Simulation summary

[rev-vdW-DF2] MoO₂Cl(ads) on β-Mo₂N(001) (Mo/N-term.): change in zero-point energy upon adsorption = 0.05 eV, Bader charge on the adsorbate (net) = -1.13 e, adsorbate-induced work function change, one adsorbate per 1.08 nm² = 0.27 eV, highest harmonic vibrational frequency of the adsorbate = 722 cm-1
[rev-vdW-DF2] MoCl4 adsorbed on Mo(111) (remark: some starts fell apart, so it may be short-lived): change in zero-point energy upon adsorption = 0.02 eV, Bader charge on the adsorbate (net) = -1.48 e, adsorbate-induced work function change, one adsorbate per 1.2 nm² = 0.36 eV, highest harmonic vibrational frequency of the adsorbate = 299 cm-1
[rev-vdW-DF2] MoO₂I₂ surface species on an MoSi₂(112) slab (tetragonal, Si-terminated) (remark: the surface itself rearranges; some starts fell apart, so it may be short-lived): change in zero-point energy upon adsorption = 0.01 eV, Bader charge on the adsorbate (net) = -2.78 e, adsorbate-induced work function change, one adsorbate per 1.24 nm² = 0.27 eV, highest harmonic vibrational frequency of the adsorbate = 665 cm-1
[rev-vdW-DF2] CF4 adsorbed on Rh(111): change in zero-point energy upon adsorption = 0.02 eV, Bader charge on the adsorbate (net) = -0.04 e, adsorbate-induced work function change, one adsorbate per 1.01 nm² = -0.09 eV, highest harmonic vibrational frequency of the adsorbate = 1189 cm-1
[rev-vdW-DF2] HN(CH₃)₂ adsorbed on the Co/Si-terminated CoSi(100) surface: change in zero-point energy upon adsorption = 0.09 eV, Bader charge on the adsorbate (net) = 0.11 e, adsorbate-induced work function change, one adsorbate per 1.17 nm² = -0.81 eV, highest harmonic vibrational frequency of the adsorbate = 3320 cm-1
[rev-vdW-DF2] surface-bound SiI₄ on silicon-terminated TaSi₂(101̄2) (remark: some starts fell apart, so it may be short-lived): change in zero-point energy upon adsorption = 0.01 eV, Bader charge on the adsorbate (net) = -0.10 e, adsorbate-induced work function change, one adsorbate per 1.53 nm² = -0.39 eV, highest harmonic vibrational frequency of the adsorbate = 381 cm-1
[rev-vdW-DF2] SiO adsorbed on Al-terminated Al3Ta(110): change in zero-point energy upon adsorption = 0.03 eV, Bader charge on the adsorbate (net) = -1.87 e, adsorbate-induced work function change, one adsorbate per 1.4 nm² = 0.17 eV, highest harmonic vibrational frequency of the adsorbate = 519 cm-1
[rev-vdW-DF2] Al(iPr-amd)(C₂H₅)₂ on the Al/Co-terminated CoAl(110) surface, iPr-amd: N,N'-diisopropylacetamidinate (remark: some starts fell apart, so it may be short-lived): change in zero-point energy upon adsorption = -0.04 eV, Bader charge on the adsorbate (net) = -0.24 e, adsorbate-induced work function change, one adsorbate per 1.6 nm² = -0.93 eV, highest harmonic vibrational frequency of the adsorbate = 3105 cm-1